| Formula | Case | Functional | Remark | Charge state at the electrode's Fermi level [e] | Number of Bader electrons that the electrode gains from the defect | Shortest distance across the vacancy, Hf-Hf [Å] |
|---|---|---|---|---|---|---|
| O vacancy in TiN(001)/m-HfO₂(010)/TiN(001) | 4-fold Hf-coordinated site in m-HfO₂, 6.9 Å from the electrode's outermost plane at interface 2, 9.4×10¹³ cm⁻² | DFT-HSE06 | one site in one model | 0.00 | 0.00 | 3.29 |